Simulation summary

[GGA-PBE] Ta3NbC4 (Cmmm), +3% uniaxial strain along [001], other dimensions held (remark: doubtful): strain energy = 17.78 meV/atom
[GGA-PBEsol] SnSi5C6 (P3m1), -1.6% biaxial strain in the (0001) plane: strain energy = 9.719 meV/atom, average in-plane normal stress (+ tensile, − compressive) = -8.853 GPa
[SevenNet-0 (machine-learned potential)] trigonal ordered Mg0.25Zn0.75O (P3m1), -1.2% (0001) biaxial strain: strain energy = 2.359 meV/atom, average in-plane normal stress (+ tensile, − compressive) = -2.572 GPa
[r2SCAN+D3(BJ)] trigonal Hf2SSe2Te (P3m1), +1.12% [11-20]/[0001] shear strain: strain energy = 0.103 meV/atom, shear stress = 0.115 GPa